DFT results

Within r2SCAN+rVV10, Cs2PtC2(10-10) on top of silicon(111), lattice match 4 is found to have a closest atomic contact across the interface of 3.69 Å.
gold(111) on top of aluminum nitride (10-10) was studied in r2SCAN+rVV10, where its closest atomic contact across the interface equals 2.17 Å and its interface dipole equals 0.788 eV.
Within r2SCAN+rVV10, hafnium diboride (10-11) on top of Cu2ZnSiTe4(103) is found to have a closest atomic contact across the interface of 1.96 Å and an interface dipole of -0.229 eV.
hafnium(0001) on top of strontium metaantimonate (11-20) was studied in r2SCAN+rVV10, where its closest atomic contact across the interface equals 1.98 Å and its interface dipole equals 0.292 eV.